First-principles data

DFT (r2SCAN) gives MgGa₂SnN₄ [No. 121] an electronic dielectric constant of 5.73, a lattice contribution to the permittivity ε_latt of 4.36, an index of refraction (n) of 2.39, a birefringence of 0.037, a normal-incidence reflectivity from ε∞ of 0.169 and an electronic dipole polarizability of 14.7 Å³ per formula unit.
hybrid DFT (HSE06) gives C₁₈H₁₂N₆O₄Zn [No. 5] an electronic dielectric constant of 2.79, an index of refraction (n) of 1.67, a birefringence of 0.299, a normal-incidence reflectivity from ε∞ of 0.063 and an electronic dipole polarizability of 37.4 Å³ per formula unit.
hybrid DFT (HSE06) gives Y3Sb5O12 [I-43m] an electronic dielectric constant of 4.42, an index of refraction (n) of 2.10, a birefringence of 0.000, a normal-incidence reflectivity from ε∞ of 0.126 and an electronic dipole polarizability of 39.9 Å³ per formula unit.
hybrid DFT (HSE06) predicts that Cs₂SnAs₂ [No. 72] has an electronic dielectric constant of 5.69, an index of refraction (n) of 2.38, a birefringence of 0.536, a normal-incidence reflectivity from ε∞ of 0.167 and an electronic dipole polarizability of 28.6 Å³ per formula unit.
r²SCAN and HSE06 gives Rb3NaRu2O8 [P-3m1] an electronic dielectric constant of 2.85, an index of refraction (n) of 1.69, a birefringence of 0.032, a normal-incidence reflectivity from ε∞ of 0.065, an electronic dipole polarizability of 22.8 Å³ per formula unit and a highest LO frequency of the IR-active modes of 890 1/cm.
r²SCAN+rVV10 and HSE06 gives NbP2S6 [P1] an electronic dielectric constant of 6.74, a lattice contribution to the permittivity ε_latt of 5.95, an index of refraction (n) of 2.60, a birefringence of 0.577, a normal-incidence reflectivity from ε∞ of 0.197 and an electronic dipole polarizability of 31.4 Å³ per formula unit.
hybrid DFT (HSE06) gives CaLu₂S₄ [No. 62] an electronic dielectric constant of 5.39, an index of refraction (n) of 2.32, a birefringence of 0.103, a normal-incidence reflectivity from ε∞ of 0.158 and an electronic dipole polarizability of 22.4 Å³ per formula unit.
hybrid DFT (HSE06) gives monazite cerium(III) phosphate an electronic dielectric constant of 3.27, an index of refraction (n) of 1.81, a birefringence of 0.050, a normal-incidence reflectivity from ε∞ of 0.083 and an electronic dipole polarizability of 7.78 Å³ per formula unit. Experiment gives it a refractive index of 1.8 (monazite, at 589 nm, single rounded value).
hybrid DFT (HSE06) gives potassium hexaiodotechnetate(IV) (K₂TcI₆) [No. 14] an electronic dielectric constant of 4.74, an index of refraction (n) of 2.18, a birefringence of 0.005, a normal-incidence reflectivity from ε∞ of 0.137 and an electronic dipole polarizability of 45.5 Å³ per formula unit.
hybrid DFT (HSE06) predicts that Ti₂RuPdSb₂ [No. 122] has an electronic dielectric constant of 17.4, an index of refraction (n) of 4.17, a birefringence of 0.023, a normal-incidence reflectivity from ε∞ of 0.376 and an electronic dipole polarizability of 23.4 Å³ per formula unit.
DFT (r2SCAN) gives CsNa₂Be₆(BO₃)₅ [No. 5] an electronic dielectric constant of 2.41, a lattice contribution to the permittivity ε_latt of 3.54, an index of refraction (n) of 1.55, a birefringence of 0.045, a normal-incidence reflectivity from ε∞ of 0.047 and an electronic dipole polarizability of 24.8 Å³ per formula unit.
hybrid DFT (HSE06) gives MgZnPtO₄ [No. 74] an electronic dielectric constant of 4.48, an index of refraction (n) of 2.12, a birefringence of 0.327, a normal-incidence reflectivity from ε∞ of 0.128 and an electronic dipole polarizability of 9.85 Å³ per formula unit.
hybrid DFT (HSE06) predicts that SrAl2Ge2O8 [P-3] has an electronic dielectric constant of 2.55, an index of refraction (n) of 1.60, a birefringence of 0.000, a normal-incidence reflectivity from ε∞ of 0.053 and an electronic dipole polarizability of 15.5 Å³ per formula unit.
hybrid DFT (HSE06) gives NaLa₂(CO₃)₃F [No. 187] an electronic dielectric constant of 2.85, an index of refraction (n) of 1.69, a birefringence of 0.171, a normal-incidence reflectivity from ε∞ of 0.065 and an electronic dipole polarizability of 17.7 Å³ per formula unit.
DFT (r2SCAN) gives Na₂PdO₃ [No. 12] an electronic dielectric constant of 5.57, a lattice contribution to the permittivity ε_latt of 4.81, an index of refraction (n) of 2.36, a birefringence of 0.629, a normal-incidence reflectivity from ε∞ of 0.164 and an electronic dipole polarizability of 9.52 Å³ per formula unit.
hybrid DFT (HSE06) predicts that Ba2YbNbO6 [Fm-3m] has an electronic dielectric constant of 4.27, an index of refraction (n) of 2.07, a birefringence of 0.000, a normal-incidence reflectivity from ε∞ of 0.121 and an electronic dipole polarizability of 18.4 Å³ per formula unit.
hybrid DFT (HSE06) gives AgNiCrF₆ [No. 163] an electronic dielectric constant of 2.41, an index of refraction (n) of 1.55, a birefringence of 0.051, a normal-incidence reflectivity from ε∞ of 0.047 and an electronic dipole polarizability of 9.31 Å³ per formula unit.
r²SCAN and r²SCAN+rVV10 gives samarium oxybromide (SmOBr) [No. 129] an electronic dielectric constant of 4.19, a lattice contribution to the permittivity ε_latt of 7.54, an index of refraction (n) of 2.05, a birefringence of 0.110, a normal-incidence reflectivity from ε∞ of 0.118 and an electronic dipole polarizability of 7.55 Å³ per formula unit.
r²SCAN+U and HSE06 gives BaVF₆ [No. 2] an electronic dielectric constant of 2.51, a lattice contribution to the permittivity ε_latt of 7.37, an index of refraction (n) of 1.58, a birefringence of 0.044, a normal-incidence reflectivity from ε∞ of 0.051 and an electronic dipole polarizability of 8.87 Å³ per formula unit.
hybrid DFT (HSE06) gives GeAsS [No. 52] an electronic dielectric constant of 7.51, an index of refraction (n) of 2.74, a birefringence of 0.386, a normal-incidence reflectivity from ε∞ of 0.217 and an electronic dipole polarizability of 11.8 Å³ per formula unit.
r²SCAN+U and HSE06 gives Sr₄NiRe₂O₁₂ [No. 166] (remark: has imaginary modes) an electronic dielectric constant of 4.52, an index of refraction (n) of 2.13, a birefringence of 0.019, a normal-incidence reflectivity from ε∞ of 0.130, an electronic dipole polarizability of 30.4 Å³ per formula unit and a highest LO frequency of the IR-active modes of 866 1/cm.
DFT (r2SCAN) gives PbLuCuSe₃ [No. 63] an electronic dielectric constant of 10.4, an index of refraction (n) of 3.22, a birefringence of 0.191, a normal-incidence reflectivity from ε∞ of 0.276, an electronic dipole polarizability of 25.5 Å³ per formula unit and a highest LO frequency of the IR-active modes of 197 1/cm.
r²SCAN+U and HSE06 gives MgV(CO₃)₂ [No. 148] an electronic dielectric constant of 2.95, a lattice contribution to the permittivity ε_latt of 2.99, an index of refraction (n) of 1.72, a birefringence of 0.206, a normal-incidence reflectivity from ε∞ of 0.070 and an electronic dipole polarizability of 8.98 Å³ per formula unit.
hybrid DFT (HSE06) gives CaCuAs [No. 194] an electronic dielectric constant of 10.9, an index of refraction (n) of 3.31, a birefringence of 0.337, a normal-incidence reflectivity from ε∞ of 0.287 and an electronic dipole polarizability of 10.9 Å³ per formula unit.